First-principles data

Compound	Symmetry	Theory	Remark	Result
orthorhombic Re₂P	Pnma	MS2	-	elastic constant C33 544 GPa; elastic constant C44 231 GPa; elastic constant C66 194 GPa
Cs2Sb	Pnma	HSE06	it relaxed far from the starting structure	formation energy -0.47 eV/atom